{"compound": "Nb5Mo", "space_group": "P-3m1", "method": "HSE", "volume [Å³ per atom]": 17.3}